Simulation summary

| Formula | Space group | Case | Functional | Remark | Result |
|---|---|---|---|---|---|
| Au4Cu3In | C2/m | neutral point defect Cu_Au, 32-atom cell | DFT (PBEsol) | doubtful: it relaxed to a cell whose proportions differ from the given one's by over 8% | average DOS within approximately ±0.4 eV of the Fermi level 0.293 states/eV per atom |
| Ga6Se5S | - | neutral Ga vacancy (site 1 of 6) in a sheet, 36-atom cell | r²SCAN+D3(BJ)-ATM | doubtful | workfunction 5.99 eV |
| NbF4 | I4/mmm | two-dimensional crystal, 3 layers | HSE06+D3(BJ) | - | workfunction 5.61 eV |
| Nb6FeSn | Pm-3 | Zn substituting for Fe, 1 in 4 | DFT (PBEsol) | - | lattice parameter a 5.155 Å; ⟨d⟩ from the doped site to its 12 NNs 2.902 Å; ΔV/V (per-atom volumes) 0.811 % |